DFT results

formula, space group, case, method, QTAIM charge of the Ag atom with the defect in the +1 charge state [e], QTAIM charge of the Ag atom with the defect in the 0 charge state [e], QTAIM charge of the Ag atom with the defect in the -2 charge state [e], QTAIM charge of the Ag atom with the defect in the -3 charge state [e]
HfZrO₄, #65, Ag_Hf, r2SCAN meta-GGA, 1.59, 1.45, 1.09, 0.72